Simulation summary

At the r²SCAN level, Ta2W2Mo (space group #107) shows a density of states within about 0.2 eV of the Fermi level of 0.493 states/eV per atom, a Drude plasma energy (mean over directions) of 6.932 eV, a Drude plasma energy (in the basal plane) of 7.291 eV, a Drude plasma energy (along c) of 6.152 eV, a resistivity times mean free path, ρλ (mean over directions) of 8.935 10⁻¹⁶ Ω m² and a resistivity times mean free path, ρλ (in the basal plane) of 8.012 10⁻¹⁶ Ω m².